optB88-vdW//rev-vdW-DF2 run on reaction Si2H6* → SiH3SiH2* + H* on Si-terminated IrSi(011) (axes b < a < c) precovered with 2.5 CH2CHCH2 per nm², 1.57 nm² cell (remark: the same calculation in rev-vdW-DF2 missed its lab check on clean surfaces' barriers; the saddle has no imaginary mode on a rigid slab; the saddle is mainly another motion than the bond's breaking) finished: reverse activation energy relative to the separately adsorbed products = 1.90 eV, transition-state level on the energy profile, with the gas-phase reactant as zero = -0.29 eV
DD-r²SCAN + one-dimensional multiphonon theory with HSE06 coupling run on β-Ga2O3, Ca_Ga-Va_Ga associate, on the Ga site with 4 O neighbours at a mean 1.84 Å and the Ga site with 6 O neighbours at a mean 2.00 Å, net spin 1 μB at charge +1 and 2 μB at charge 0 (remark: the same atoms are lower as another defect; the spin is unsure; may be a broken-symmetry spin state; the carrier's state changes on the way, so the curve is extrapolated; from an extrapolated curve; other routes probably dominate; such values missed their lab check badly, and real capture can be far faster) finished: electron-capture cross section of the +1 charge state at 300 K, direct multiphonon process = 1.4e-23 cm²
LAK on r²SCAN geometries run on amorphous indium-zinc oxide (1:2 In:Zn), O atom (bonded to 4 Zn; 2.62 Å from the defect) at an O vacancy holding two H (charge 0; as two H on metals; the missing O was bonded to 1 In and 3 Zn; nearest metals Zn at 1.8 Å, In at 1.8 Å, Zn at 2.2 Å, Zn at 2.7 Å and In at 3.2 Å) (remark: such values missed their lab check; a learned potential made the glass) finished: ¹⁷O quadrupole coupling C_Q (eQV_zz/h) = -1.67 MHz
LC-ωPBE-D3(BJ)/SMD//B3LYP-D4 with no outer waters and a literature proton hydration energy run on the aqueous half-reaction [As(C2O4)(OH)4]⁻ + 2 e⁻ ⇌ [AsO2(C2O4)]³⁻ + 2 H2O, ligand, in any protonation state: oxalate (remark: the same calculation in ωB97M-V/SMD missed its lab check; the method's mean absolute error on like measurements is 0.44 V) finished: standard reduction potential vs. SHE = -0.59 V
rev-vdW-DF2 run on reaction Ti(N(CH3)2)3(Cp)* → Ti(cyclo[CCHCHCHCH])(N(CH3)2)3* + H* on Si-terminated C54-TiSi2(111) precovered with 8.8 Cl per nm², 1.82 nm² cell (remark: the surface itself rearranges; counts from the reactant's rearranged layer; the top may be too high, as its layer is in a higher form than the reactant's; may include a further rebuilding of the surface) finished: d(C–H) at the transition state for the bond being cleaved = 2.44 Å, ν_imag of the transition state (magnitude, slab frozen) = 25 1/cm, net atomic Bader charges summed over the adsorbate in the transition state = -0.31 e, ZPE(TS) − ZPE(reactant state) = -0.25 eV
vdW-DF2 run on SiH2Cl2 on clean Ni(100), coverage 1.04 per nm², reacted: split into SiH (on Ni), H (on Ni) and 2 × Cl (on Ni), 1 Si-H and 2 Si-Cl bonds opened (remark: the same calculation in r2SCAN+rVV10 missed its lab check; other products may be lower) finished: E_ads for reactive adsorption from the gas phase (negative if exothermic) = -2.35 eV
r²SCAN+rVV10 run on wurtzite Zn0.67Mg0.33O(0001) capacitor with short-circuited Mo(110) electrodes, 8 cation planes thick, ordered alloy with zigzag chains of the rarer cation, bcc Mo strained to fit the film, single domain, planes counted from the interface that the polarization points away from (remark: not checked against measurements; the electrode is strained by up to 5.3%; an interface reacted) finished: mean Bader charge per cation in cation plane 1 = 1.15 e, mean Bader charge per cation in cation plane 2 = 1.39 e, mean Bader charge per cation in cation plane 3 = 1.40 e, mean Bader charge per cation in cation plane 4 = 1.40 e, mean Bader charge per cation in cation plane 5 = 1.40 e, mean Bader charge per cation in cation plane 6 = 1.40 e
RPBE run on P replacing Ru at the Σ7 (321) symmetric tilt boundary about [-111] in CsCl-type RuAl, one solute atom per 1.00 nm² (remark: not checked against measurements) finished: Rice-Wang strengthening energy per solute atom (positive = strengthening, negative = embrittling), solute in its most stable site on either fracture surface = -1.52 eV
HSE06 ΔSCF on r²SCAN+rVV10 geometries run on HfO2 (amorphous, bare surface), surface Hf atom (bonded to 5 O, and to O of the adsorbate; 2.0 Å below the adsorbate-free surface's top heavy atom) beside intact adsorbed EtOH, coverage 0.84 per nm² (remark: its lab check passed, but had no case like this; one small patch, and a learned potential made the glass; its calibration, in a metal, may not carry over; at best metastable, as a reacted form is lower; less sure for a transition metal in a compound) finished: Hf 4f7/2 BE (vs. E_vac of the adsorbate-free surface, one-point calibration to experiment) = 21.89 eV
DFT-r2SCAN run on β-N4Si3, Fe_i defect, in its lowest form at each charge (remark: the supercell may bias an open shell's anisotropy; not checked against measurements) finished: biaxial strain coefficient of the formation energy, (001) plane, tensile strain positive, charge state q = 0 = 39 meV/%, strain coefficient of the formation energy for uniaxial stress along [100], tension positive, charge state q = 0 = 11 meV/%
DFT-r2SCAN run on hexagonal C2SiTi3 (space group P63/mmc), interstitial magnesium diffusion (remark: not checked against measurements; a lower, disordered structure isn't counted) finished: barrier to migration parallel to the (001) plane = 0.22 eV, highest saddle-point energy along the Mg diffusion path relative to bulk Mg = 2.65 eV
DFT (LDA) run on antipolar orthorhombic (Pbca) HfO2 doped with 6.25 cat.% La, charge-compensated by oxygen vacancies on 1.56% of the O sites, clamped to the polar phase's (111) plane at -3% biaxial strain, in its own lowest orientation, one quasi-random Hf30La2O63 cell (remark: not checked against measurements) finished: min(apc, bpc, cpc) = 4.922 Å, intermediate pseudo-cubic cell parameter = 4.984 Å, longest cell edge in the pseudocubic setting = 5.151 Å
DFT-PBEsol run on O at the Σ13 (510)[001] symmetric tilt grain boundary in bcc W, one solute atom per 0.77 nm² (remark: only its sign in r2SCAN was checked against measurements; the fracture surfaces are metastable) finished: free-surface minus interface segregation energy per solute atom (Rice-Wang, negative = embrittling), with the solute at its as-cleaved surface site = -1.63 eV
PBEsol on r²SCAN geometries run on Ru2Al3 (space group I4/mmm), Ir migration by the vacancy mechanism, on Ru's site, paired with a vacancy of Ru, rich limits set by the pure elements or spontaneous vacancies, ignoring other compounds (remark: the same calculation in r2SCAN missed its lab check; diffusion in real samples may be far faster) finished: Q with thermal equilibrium vacancies (Ru-rich limit) = 5.85 eV, Q with thermal equilibrium vacancies (Al-rich limit) = 4.17 eV
harmonic transition-state theory on r²SCAN+rVV10//rev-vdW-DF2 run on step in which adsorbed CCH2CHCC and adsorbed O react to give adsorbed CCHCHCC and adsorbed OH on Ir(100) (remark: the same calculation in rev-vdW-DF2 missed its lab check on barriers) finished: log10 of the site-normalized forward rate constant in s⁻¹ at unit coverages, 200 °C = -0.5, log10 of the site-normalized forward rate constant in s⁻¹ at unit coverages, 300 °C = 1.9, log10 of the site-normalized forward rate constant in s⁻¹ at unit coverages, 400 °C = 3.6, log10 of the reverse rate coefficient in s⁻¹ per surface site at 300 °C, for unit coverages of the reacting species = -0.8
ωB97X-D3(BJ) run on gaseous GaMe2(iPr-amd), name: (N,N'-diisopropylacetamidinato)dimethylgallium finished: q_Hirshfeld(Ga) = 0.45 e, stockholder (Hirshfeld) charge on each methyl ligand = -0.19 e, Hirshfeld charge on the N,N'-di-iso-propylacetamidinate = -0.07 e
G0W0@ωB97X-D3(BJ)//ωB97X-D3(BJ) run on gaseous TiCl4(OMe2), name: tetrachloro(dimethyl ether)titanium (remark: not checked against measurements) finished: EB of occupied level 13 (numbered from the HOMO, degenerate levels grouped) = 17.6 eV, EB of occupied level 14 (numbered from the HOMO, degenerate levels grouped) = 22.4 eV, EB of occupied level 15 (numbered from the HOMO, degenerate levels grouped) = 24.4 eV, EB of occupied level 16 (numbered from the HOMO, degenerate levels grouped) = 24.6 eV, EB of occupied level 17 (numbered from the HOMO, degenerate levels grouped) = 25.0 eV, EB of occupied level 18 (numbered from the HOMO, degenerate levels grouped) = 33.2 eV
transition-state theory with Eckart tunneling on PBE0-D3(BJ)//ωB97X-D3(BJ) run on gas-phase ligand exchange WH2Cp2 + Al(N(CH3)2)3 → WH(N(CH3)2)Cp2 + AlH(N(CH3)2)2 (remark: not checked against measurements) finished: base-10 logarithm of the limiting high-pressure rate constant k∞ in cm³ molecule⁻¹ s⁻¹ at 100 °C = -31.4, base-10 logarithm of the limiting high-pressure rate constant k∞ in cm³ molecule⁻¹ s⁻¹ at 200 °C = -28.3, base-10 logarithm of the limiting high-pressure rate constant k∞ in cm³ molecule⁻¹ s⁻¹ at 300 °C = -26.3, base-10 logarithm of the limiting high-pressure rate constant k∞ in cm³ molecule⁻¹ s⁻¹ at 400 °C = -24.8
DD-PBE0 on HSE06 geometries run on Si, Bi_Si-Va_Si associate, charge +1, spin 1, about Cs symmetry, nucleus: Si with 4 Si at 2.35 to 2.36 Å, 5.89 Å from the atom with the most spin, mean of 2 alike (remark: the ground state is unsure) finished: net spin within the atom's Voronoi cell = 0.015 electrons
RPBE on r²SCAN geometries run on tetragonal N3Nb4 (space group I4/mmm), manganese diffusion by exchange with a vacancy, on Nb's site, paired with a vacancy of Nb (remark: not checked against measurements; activation energies built on it missed their lab check) finished: barrier to migration parallel to the (001) plane = 3.05 eV, upper bound on the migration barrier for three-dimensional diffusion = 3.36 eV, highest saddle-point energy for solute jumps, relative to the most stable solute–vacancy pair = 0.89 eV
HISS run on germanium vacancy (V_Ge) near the interface of SiO2 with (001)-oriented Si0.75Ge0.25 biaxially strained to match silicon, 6.1 Å into the Si0.75Ge0.25 from interface 2, at a site bonded to 1 Ge + 3 Si (remark: one site in one model; a nearby site is lower; a lower state of another sort isn't counted; not converged with the cell's size; the same calculation in HSE06 missed its lab check) finished: spacing of the (q/q−1) and (q+1/q) charge transition levels, U_eff = ε(q/q−1) − ε(q+1/q), at q = 0 = 0.38 eV, spacing of the (q/q−1) and (q+1/q) charge transition levels, U_eff = ε(q/q−1) − ε(q+1/q), at q = -1 = 0.40 eV
r²SCAN+rVV10 with HSE06 band edges run on cubic ordered Mg0.75Cd0.25Te (space group P-43m), Re_Cd defect, an ordered alloy (remark: spin-orbit coupling matters here, and is left out; less sure for a partly filled d or f shell; the host's gap may be too narrow) finished: transition level ε(2+/+) measured from the VBM = 0.57 eV, transition level ε(2+/+) measured down from the CBM = 2.18 eV
ωB97M-V//ωB97X-D3(BJ) run on gaseous Y(NH2)(OEt)2, name: amidodiethoxoyttrium finished: N 2p character of the vertically ionized orbital = 89 %, Y 4d character of the vertically ionized orbital = 7 %, hole-orbital RMS radius (vertical ionisation) = 1.3 Å
DFT-r2SCAN run on Ga vacancy decorated with H near the interface of an Al2O3 overlayer on GaN(0001), 0.8 Å into the GaN from interface 1, the Ga face, (0001), of GaN against Al2O3 (remark: one site in one model; a metastable level in HSE06; a broken-symmetry spin state; the same calculation in HSE06 missed its lab check) finished: Fermi level position above the GaN VBM where the stable charge state changes between 0 and -1 = 0.56 eV
ωB97M-V/SMD//B3LYP-D4 run on the aqueous cleavage of the Si-Si bond of SiH3-SiH3 (a cluster model of silicon) by water, 4 further explicit waters, in pure water, associative path (remark: this method missed its lab check; in ωB97M-V/SMD it lies below a neighboring minimum, so is no barrier from that side) finished: free energy of TS1 with respect to the isolated reactants at 25 °C (Si–O formation with 2 H transfers) = 115.4 kJ/mol
optB88-vdW//rev-vdW-DF2 run on CH2CH(O)CCH on the (100) surface of rhodium (remark: the same calculation in rev-vdW-DF2 missed its lab check) finished: E_form (ref. CH4(g), H2O(g), H2(g)) = 3.96 eV
DFT-HSE06 run on N vacancy near the interface of pseudomorphic Al0.5Ga0.5N on GaN(0001), 6.0 Å into the Al0.5Ga0.5N from interface 1, the Ga face, (0001), of GaN against Al0.5Ga0.5N, at a site bonded to 2 Al + 2 Ga (remark: one site in one model) finished: net spin moment of the cell at charge +3 = 0.00 Bohr magnetons, d_min(Ga–Ga) across the vacancy, q = +3 = 3.88 Å
HSE06 ΔSCF on r²SCAN+rVV10 geometries run on (101) face of alpha-cristobalite SiO2 with 2.4 O-bound trimethylsilyl groups and 2.4 OH groups per square nanometre, F atom (bonded to Ta; accepting an H bond from O; one of 4 alike) of intact adsorbed TaF5, coverage 0.61 per nm² (remark: its lab check passed, but had no case like this; one of several forms of this termination) finished: F 1s BE (vs. E_vac of the adsorbate-free surface, one-point calibration to experiment) = 690.61 eV
DFT-HSE06 run on GaN, Mn_Ga-Be_i associate, charge +2, spin 2, about Cs symmetry, nucleus: Ga with 4 N at 1.94 to 1.98 Å, 3.22 Å from the atom with the most spin (remark: the isotropic part lacks core polarization) finished: A_iso(⁶⁹Ga) = 17.4 MHz, b(⁶⁹Ga) (axial hf term, A∥ = a + 2b) = 0.83 MHz
r²SCAN molecular dynamics run on clean Si0.5Ge0.5(100)-p(2×2) surface with buckled dimers, one impact of a neutral 50 eV Ar atom, incident at 30° from the normal, on a line that passes 1.60 Å from Ge 1.5 Å below the top and 0.75 Å from Ge 2.9 Å below the top, slab at 0 K, depths below the host's highest atom, negative above it (remark: one trajectory, not a mean) finished: depth of the projectile at t = 0.8 fs = -2.12 Å, depth of the projectile at t = 5 fs = -1.56 Å, depth of the projectile at t = 9.2 fs = -0.99 Å, depth of the projectile at t = 13.4 fs = -0.43 Å, depth of the projectile at t = 17.7 fs = 0.13 Å, depth of the projectile at t = 22 fs = 0.68 Å
HSE06 on r²SCAN geometries run on ZnO (P63mc) with Bi on 2.78% of the Zn sites (1.2×10²¹ cm⁻³), periodic array of neutral dopants, at the undoped r2SCAN lattice, no spin-orbit coupling (remark: this method missed its lab check) finished: band-filling shift of the absorption edge for as many electrons in the rigid bands of the dopant-free host = 1.320 eV, m*_opt (undoped host, rigid bands, same electron concentration) = 0.447 m0, unscreened free-carrier plasma energy from rigid filling of the undoped host's conduction bands to the same electron concentration = 1.90 eV
PBEsol on rescaled r²SCAN geometries run on cubic Al2Au (space group Fm-3m), free-standing (110) nanofilm (thickness 0.64 nm), 3 atomic layers, 300 K, current along [001] (remark: not checked against measurements) finished: ballistic conductance per unit width for a Fermi level shift of -0.2 eV = 6.74 G₀/nm, ballistic conductance per unit width for a Fermi level shift of -0.1 eV = 6.62 G₀/nm, ballistic conductance per unit width for a Fermi level shift of +0.1 eV = 6.47 G₀/nm, ballistic conductance per unit width for a Fermi level shift of +0.2 eV = 6.08 G₀/nm